First-principles data

Ca3Ag4Ga4 (space group Immm) | r2SCAN | colour CIELAB (L*) 84 | colour CIELAB (a*) 2 | colour CIELAB (b*) 6 | colour CIELAB (C*) 6
Pd5Cu (space group C2/m) | r2SCAN | electrons per atom (filled shells, Pd 4d) 9.3 | band centre from the Fermi level (filled shells, Pd 4d) -2.59 eV | electrons per atom (filled shells, Cu 3d) 9.8 | band centre from the Fermi level (filled shells, Cu 3d) -1.92 eV
Na6PuO6 (space group R-3) | r2SCAN | electron mass (in the ab plane) 18 m_e | electron mass (along c) 29 m_e
TlPu2Br6 (space group P-31m) | r2SCAN+U | calculated band gap 0.24 eV
KRuTeO6 (space group P312) | r2SCAN | formation energy -1.29 eV per atom
Nb2VIr (space group Ama2), 193Ir Mössbauer spectrum | r2SCAN | isomer shift against Ir metal (Ir) 1.87 mm/s
Ac2RhBr (space group R-3m) | r2SCAN+rVV10 | unscreened plasma energy of free electrons 2.05 eV | least unscreened plasma energy over polarisations 0.69 eV | lowest plasmon 4.87 eV | width of clear window above plasmon 0.00 eV | sunlight absorbed by an opaque piece 56 % | daylight through a 10 nm film 48 %
L21 Fe2VSn | r2SCAN | permittivity at 633 nm (ε1) 7.3 | permittivity at 633 nm (ε2) 25
Na3BaSr2BiAs2 (space group Amm2) | r2SCAN+rVV10 | electrons per atom (filled shells, As 4s) 1.8 | band centre from the valence band top (filled shells, As 4s) -9.28 eV | electrons per atom (filled shells, As 4p) 4.9 | band centre from the valence band top (filled shells, As 4p) -1.22 eV
AuGeSb (space group C2) | r2SCAN+rVV10 | permittivity at 633 nm (ε1) 20 | permittivity at 633 nm (ε2) 39
HoICl2 (space group C2/m) | r2SCAN+rVV10 | electron mass within layers 0.88 m_e | electron density of states mass 0.98 m_e | effective density of conduction states at 300 K 2.4e+19 per cm³ | distance to the next conduction band 0.40 eV | hole mass 6.6 m_e | hole mass within layers 15 m_e
Cs2Tl2ZnF6 (space group C2/m) | r2SCAN | volume 23.3 Å³ per atom
Na2BiInTe4 (space group P2/m) | r2SCAN shifted to the HSE06 gap + SOC | calculated onset above band gap 0.74 eV | onset of direct absorption at 10 per μm 1.56 eV | direct absorption at 589 nm 26 per μm | efficiency of an ideal solar cell 0.5 μm thick by direct absorption 8.6 %
K3PmDy2Se6 (space group C2/m) | HSE06 (remark: 4f levels left out) | calculated least direct gap 3.18 eV
Fe6Ge2P (space group P-62m) | r2SCAN | absorption of a small sphere in water (400 to 700 nm) 16 μm²/μm³ | absorption of a small sphere in water (700 to 1350 nm) 3.8 μm²/μm³
Cs3Au3As2 (space group R-3m) | r2SCAN+rVV10 | mean Bader charge (Cs) 0.75 e | mean Bader charge (Au) -0.41 e | mean Bader charge (As) -0.51 e